[HSE06] monoclinic MnPdNi10 (C2/m, monoclinic) (remark: doubtful: the cell isn't fully relaxed): theoretical energy band gap = 0.0 eV
[LDA] tetragonal MgPd4Zn2Ga (P4/mmm, tetragonal): density of states N(E) averaged over approximately EF ± 0.2 eV = 0.297 states/eV per atom
[r²SCAN] cubic Mg4SiGeO8 (F-43m, cubic): relative permittivity εr (electronic contribution, averaged over directions) = 3.030, n∞ (orientational average) = 1.741, ne − no = 0.000
[PET-MAD-S 1.6+D3(BJ) (machine-learned potential)] LiCa2NS (P4/mmm): C44 = 41.75 GPa, νH = 0.188, polycrystalline P-wave velocity = 7.489 km/s, transverse acoustic velocity vT in polycrystalline form = 4.641 km/s, elastic Debye temperature θD = 589.6 K
[HISS+SOC] tetragonal Rb2NaInF6 (I4/m, tetragonal), (110) in-plane biaxial strain of +3.6%: theoretical energy band gap = 8.7 eV
[r²SCAN] orthorhombic In2Ga2P3As (Cmm2, orthorhombic): shear modulus (VRH average) = 41.63 GPa, VRH-averaged elastic modulus E = 105.1 GPa, νH = 0.263, HV (empirical estimate) = 6.286 GPa, polycrystalline P-wave velocity = 5.221 km/s
[PBEsol] trigonal Cs2SnF6 (P-3m1, trigonal): wavenumber of the lowest-lying optical phonon at the Brillouin zone centre (negative if imaginary) = 49.96 cm⁻¹, relative permittivity εr (electronic contribution, averaged over directions) = 2.322, n∞ (orientational average) = 1.524, ne − no = -0.023
[HSE06] rhombohedral LaZrAs2 (R-3m, rhombohedral): wavenumber of the lowest-lying optical phonon at the Brillouin zone centre (negative if imaginary) = 116.3 cm⁻¹
[mBEEF] TaNbRu (I4mm): ΔEf = -0.3 eV/atom
[PET-OMat-S (machine-learned potential)] monoclinic NaHgI3 (C2/m, monoclinic): ΔEf = -0.8 eV/atom
[RS-DDH] orthorhombic Hf2SnGeO8 (C222, orthorhombic): theoretical direct gap Eg,dir = 5.665 eV
[HSE06] In3Sn (I4/mmm) (remark: doubtful: it relaxed to a cell whose proportions differ from the given one's by over 8%; without LO-TO splitting): top zone-centre optical mode = 112 cm⁻¹